Simulation summary

Q: What does rev-vdW-DF2 give for Mn2BrI5 (Amm2)?
A: The N(E) within ~0.4 eV of EF is 0.633 states/eV per atom, the spin polarization near the Fermi level is 71.40 % and the largest on-site spin moment is 3.713 Bohr magnetons.

Task: estimate the PBEsol result for Ti2WAl (Fm-3m).
Answer: ΔHf -0.25 eV atom⁻¹

Q: What does HSE06 give for Cu₄Te₄Ti (I-42m)?
A: The calculated maximum gap around the Fermi energy is 1.588 eV and the calculated HOMO-LUMO gap is 1.588 eV.

Task: estimate the r²SCAN+D3(BJ)-ATM result for AgBa₂LiPd₂Zn₂ (Pm).
Answer: N(E) within ~0.4 eV of EF 0.444 states/eV per atom and excess enthalpy over a mechanical mixture of R3m BaPdAgZn and R3m BaPdLiZn -6.158 meV atom⁻¹

Q: What does PBEsol give for a (100)-oriented surface of ordered PdGe₀.₅Si₀.₅ (P2₁) (film thickness 4.9 Å)?
A: The electron work function is 4.54 eV.

Q: What does optPBE-vdW give for a (001)-oriented surface of PtRu₆Ta₅ (Immm) (film thickness 12.7 Å)?
A: The electron work function is 4.84 eV.

Task: estimate the r2SCAN result for a (10-10)-oriented surface of AgMg₃Y₃Zn₂ (P-62m) (film thickness 6.5 Å).
Answer: electron work function 2.98 eV

Task: estimate the HSE06 result for a (100)-oriented surface of CaScSe₂ (P4/nmm) (film thickness 6.0 Å).
Answer: electron work function 2.90 eV

Q: What does r2SCAN give for the (100) surface of TaNi5 (C2/m) (11.4 Å film)?
A: The electron work function is 4.67 eV.

Q: What does MACE-MPA-0+D3(BJ) (machine-learned potential) give for BiAsSe2Te (C2/m)?
A: The volume is 26.9 Å3/atom.

Q: What does MEAM (force field) give for Co₂Ni (I4₁/amd)?
A: The C44 is 113.3 GPa, the Poisson's ratio νH in the Hill approximation is 0.300, the vL (polycrystal) is 6.139 km/s, the speed of sound (shear waves, polycrystal) is 3.281 km/s and the Debye temperature (elastic) is 490.6 K.

Q: What does r²SCAN-L give for a free-standing 2D crystal of Mo₃S₅Te (Cm) (N = 2 layers) (remark: doubtful)?
A: The CBM depth below vacuum is 3.67 eV.

Q: What does HSE06 give for the (001) surface of Sc2MoO6 (P42/mnm) (18.5 Å film)?
A: The calculated energy band gap is 3.10 eV.

Task: estimate the r²SCAN+SOC result for P replacing Se (next to 6 Sn) in GeSeSn₂Te₂ (P3m1) (site fraction 1/6) (remark: doubtful: it includes the strain energy of another functional's geometry).
Answer: substitutional energy 1.10 eV

Q: What does r2SCAN give for P replacing Si (site 4 of 4) in C₅Si₄W (R3m) (site fraction 1/16) (remark: doubtful: the cells may differ in a second way, such as a distortion that only some of them made, so their differences needn't come from the stated change)?
A: The substitutional energy is 0.65 eV.

Q: What does MACE-MPA-0 (machine-learned potential) give for BaNb₂O₁₂Pb₃Ti₂ (I4mm)?
A: The isotropic shear modulus μ (Hill approximation) is 51.99 GPa, the Young's modulus (Voigt–Reuss–Hill average) is 131.7 GPa, the maximum phonon frequency at Γ (simulation cell) is 604.8 cm^-1, the excess enthalpy over a mechanical mixture of P4/mmm Pb₂TiNbO₆ and P4/mmm Ba₂TiNbO₆ is -11.35 meV atom⁻¹, the Poisson's ratio νH in the Hill approximation is 0.267 and the vL (polycrystal) is 4.678 km/s.